DFT-r2SCAN run on amorphous InZnO_x (In/Zn = 1/5), Zn atom (with a share of the trapped electrons; neighbours O at 1.98, 2.06 and 2.09 Å; nearest metal Zn at 2.60 Å; 1.67 Å from the defect) at an O vacancy (charge 0; the missing O was bonded to 1 In and 3 Zn; nearest metals Zn at 1.7 Å, Zn at 1.7 Å, Zn at 1.7 Å, In at 2.5 Å and In at 3.4 Å) (remark: a learned potential made the glass) finished: gain of s electrons in the atom's sphere (relative to the same atom without the defect) = 0.08